According to r2SCAN, LaAgIn<sub>2</sub> [Cmcm] has a distance between the nearest silver and indium atoms of 2.93 Å, an In–In nearest-neighbor distance of 2.93 Å and a distance between the nearest lanthanum and silver atoms of 3.29 Å.

According to r2SCAN, FeRh<sub>5</sub>Ga<sub>6</sub> [Immm] has a distance between the nearest iron and gallium atoms of 2.53 Å and a distance between the nearest rhodium and gallium atoms of 2.57 Å.

At the r2SCAN level, HfZr<sub>5</sub>Zn<sub>6</sub> [Cmmm] shows a distance between the nearest hafnium and zinc atoms of 2.84 Å and a distance between the nearest zirconium and zinc atoms of 2.86 Å.

According to r2SCAN, MgMnRh<sub>2</sub> [P4/mmm] has a distance between the nearest magnesium and rhodium atoms of 2.64 Å and a distance between the nearest manganese and rhodium atoms of 2.64 Å.

At the r2SCAN level, CmHTe [P-6m2] shows a shortest Cm–H bond length of 2.35 Å and a shortest Cm–Te bond length of 3.19 Å.

At the r2SCAN level, Ba<sub>2</sub>GaSn<sub>3</sub> [Pmm2] shows a distance between the nearest gallium and tin atoms of 2.68 Å, a Sn–Sn nearest-neighbor distance of 2.87 Å and a distance between the nearest barium and tin atoms of 3.66 Å.

At the r²SCAN+rVV10 level, Cs<sub>4</sub>RbKBi<sub>2</sub> [P-6m2] shows a distance between the nearest potassium and bismuth atoms of 3.68 Å, a distance between the nearest rubidium and bismuth atoms of 3.68 Å and a Cs–Cs nearest-neighbor distance of 3.97 Å.

According to r2SCAN, La<sub>4</sub>CoGa [C2/c] has a distance between the nearest lanthanum and cobalt atoms of 2.66 Å and a distance between the nearest lanthanum and gallium atoms of 3.15 Å.

At the r2SCAN level, Ni<sub>2</sub>Cu [P-3m1] shows a Ni–Ni nearest-neighbor distance of 2.44 Å and a Cu–Cu nearest-neighbor distance of 2.47 Å.

At the r2SCAN level, La<sub>7</sub>PN<sub>5</sub> [Cmcm] shows a distance between the nearest lanthanum and nitrogen atoms of 2.37 Å and a distance between the nearest lanthanum and phosphorus atoms of 2.95 Å.

According to r2SCAN, Ca<sub>3</sub>PdSi<sub>3</sub> [C2/m] has a Si–Si nearest-neighbor distance of 2.42 Å, a distance between the nearest palladium and silicon atoms of 2.54 Å and a distance between the nearest calcium and silicon atoms of 3.03 Å.

At the r²SCAN+U level, SrBi<sub>4</sub>Fe<sub>5</sub>O<sub>15</sub> [P1] shows a distance between the nearest iron and oxygen atoms of 1.84 Å, a distance between the nearest bismuth and oxygen atoms of 2.17 Å and a distance between the nearest strontium and oxygen atoms of 2.54 Å.